Computed values

Calculations on K3GeSe3 [#12] (-2.4% equibiaxial strain in (010)) with DFT (r2SCAN) yield a frequency of the lowest Γ-point optical mode (negative values denote imaginary frequencies) of 51.23 1/cm, an orientationally averaged electronic relative permittivity εr,∞ of 4.090 and a directionally averaged long-wavelength refractive index of 2.022.

Calculations on Ga2Cu2Se3S [#5] (at 2 GPa) with PET-OMat-S+D3(BJ) (machine-learned potential) yield a frequency of the lowest Γ-point optical mode (negative values denote imaginary frequencies) of 49.82 1/cm.

With DFT (PBEsol), we obtain for RbCaH2F [P4/mmm] (+0.8% uniaxial strain along [100]) (remark: without LO-TO splitting) a highest Γ-point phonon frequency of 1138 1/cm.

Calculations on FeLu2KSe6 [#148] with hybrid DFT (HSE06) yield a theoretical energy band gap of 0.00 eV.